| Formula | Symmetry | Theory | Result |
|---|---|---|---|
| AgAsSe2 | P3m1 | r2SCAN+rVV10 | VB1–VB2 splitting 0.55 eV |
| Sr3Ir2Ge3 | Cmcm | r²SCAN | volume per atom 23.9 A^3/atom |